Computed values

Si(111) with a monolayer of H (one on each outermost Si atom), etch step (*Si)GeH2(OH) + H2O(g) → *SiH + GeH2(OH)2(g) (H2O breaking the last Ge-Si back bond), 1.15 nm² slab model by transition-state theory on RPBE//r2SCAN+rVV10 (remark: r2SCAN+rVV10 missed its lab check on barriers; the reference surface relaxed to a lower form) => log10 reaction rate (s⁻¹ per free site, from gas, 1 Torr, 25 °C) -25.2, log10 reaction rate (s⁻¹ per free site, from gas, 1 Torr, 250 °C) -13.4, log10 reaction rate (s⁻¹ per free site, from gas, 1 Torr, 600 °C) -7.0
hydroxylated (101) face of α-cristobalite (SiO2) bearing 4.9 Q³ silanols per nm², etch step (*O)2TiF2 + H2O(g) → (*O)TiF2(OH) + *OH (H2O breaking the Ti-O back bond; once the site has reacted with 1 HF; Ti in place of the reacting Si atom; the site also has a dative bond to *OH), 1.63 nm² slab model by transition-state theory on RPBE//r2SCAN+rVV10 (remark: r2SCAN+rVV10 missed its lab check on barriers) => log10 reaction rate (s⁻¹ per free site, from gas, 1 Torr, 25 °C) -12.9, log10 reaction rate (s⁻¹ per free site, from gas, 1 Torr, 250 °C) -6.7, log10 reaction rate (s⁻¹ per free site, from gas, 1 Torr, 600 °C) -3.2